{"formula": "rutile GeO2", "sg": "#136", "xc": "PW91", "computed Eg [eV]": 1.17, "measured": "optical gap 5.35 eV (rutile, direct-allowed transition)"}